First-principles data

LAK predicts that Ta2Se5 [Cmmm] (2 GPa) (remark: doubtful: the average over energy may be far from the value at the Fermi level itself, and can even change the other way) has a density of states N(E) averaged over approximately E_F ± 0.2 eV of 0.533 states/eV per atom. DFT (PBE) predicts that beta-strontium disilicide [I4_1/amd] (-1.2% axial strain in the [001] direction) has a density of states N(E) averaged over approximately E_F ± 0.2 eV of 0.308 states/eV per atom, a strain energy of 1.397 meV/atom and an axial stress under uniaxial loading (tensile positive) of -1.630 GPa. WC gives Pd2BaP2 [P4/mmm] (remark: doubtful) a density of states N(E) averaged over approximately E_F ± 0.2 eV of 0.367 states/eV per atom. DFT (PBEsol) predicts that NiPtFeMn [Pmmm] has a density of states N(E) averaged over approximately E_F ± 0.2 eV of 1.127 states/eV per atom, an electron spin polarization in an energy window around E_F of -34.21 % and a maximum spin magnetic moment on a single atom of 3.180 Bohr magnetons. PBE+SOC predicts that WSiC2 [R3m] (+2.25% axial strain in the [0001] direction) has a density of states N(E) averaged over approximately E_F ± 0.2 eV of 0.379 states/eV per atom and a Fermi-surface average of v_F of 3.379 10⁵ m/s. WC gives SiGa [I-4m2] a density of states N(E) averaged over approximately E_F ± 0.2 eV of 0.437 states/eV per atom and a Fermi-surface average of v_F of 11.54 10⁵ m/s. DFT (r2SCAN) gives Ru3LaSi2 [P6/mmm] (4 GPa) (remark: doubtful: it relaxed to a cell whose proportions differ from the given one's by over 8%) a density of states N(E) averaged over approximately E_F ± 0.2 eV of 0.301 states/eV per atom. DFT (PBEsol) predicts that Bi4Ga4CdFe [C222] (4.5 GPa) has a density of states N(E) averaged over approximately E_F ± 0.2 eV of 0.553 states/eV per atom. DFT (PBE) predicts that chromium(III) nitride (CrN) [P-6m2] (at the lattice parameters of MoN) has a density of states N(E) averaged over approximately E_F ± 0.2 eV of 0.953 states/eV per atom, a Fermi-surface average of v_F of 2.289 10⁵ m/s, an electron spin polarization in an energy window around E_F of 40.76 % and a maximum spin magnetic moment on a single atom of 0.808 Bohr magnetons. In experiments on unstrained CrN (NaCl type), the ordered moment is 2.4 μB (for Cr, low temperature, neutron diffraction). DFT (PBE) predicts that ordered CdSnS0.5Te1.5 [Pmmm] has a density of states N(E) averaged over approximately E_F ± 0.2 eV of 0.212 states/eV per atom. rev-vdW-DF2 gives orthorhombic platinum monosilicide (12 GPa) a density of states N(E) averaged over approximately E_F ± 0.2 eV of 0.227 states/eV per atom. PBE+D3(BJ) predicts that CdI2-type vanadium(IV) telluride (+1% axial strain in the [0001] direction) has a density of states N(E) averaged over approximately E_F ± 0.2 eV of 0.664 states/eV per atom, a Fermi-surface average of v_F of 3.274 10⁵ m/s, an electron spin polarization in an energy window around E_F of 2.70 %, a maximum spin magnetic moment on a single atom of 0.733 Bohr magnetons, a strain energy of 0.256 meV/atom and an axial stress under uniaxial loading (tensile positive) of 0.406 GPa.